DFT results

α-cristobalite SiO2(101) with 4.9 single silanols per nm², surface O atom (bonded to H and Si, and to Al of the adsorbate; donating an H bond to O; 0.1 Å below the adsorbate-free surface's top heavy atom) beside intact adsorbed AlEt2Cl, coverage 0.61 per nm² | PBEsol ΔSCF on r2SCAN+rVV10 geometries (remark: its lab check passed, but had no case like this) | O 1s BE (vs. E_vac of the adsorbate-free surface, one-point calibration to experiment) 539.44 eV | ΔEB(O 1s) relative to the substrate line 1.50 eV
hydroxylated m-HfO2(-111) with terminal and bridging OH coverages of 2.3 and 2.3 nm⁻², surface O atom (bonded to H and Hf, and to W of the adsorbate; accepting an H bond from O, donating an H bond to O; 0.2 Å above the adsorbate-free surface's top heavy atom) beside reacted W(NtBu)2(NMe2)2 (turned into C12H31N4OW (with OH from the slab, on Hf and O)), coverage 0.57 × 10¹⁴ cm⁻² | HSE06 ΔSCF on r2SCAN+rVV10 geometries (remark: its lab check passed, but had no case like this; other products may be lower) | O 1s BE (vs. E_vac of the adsorbate-free surface, one-point calibration to experiment) 535.89 eV | ΔEB(O 1s) relative to the substrate line 0.70 eV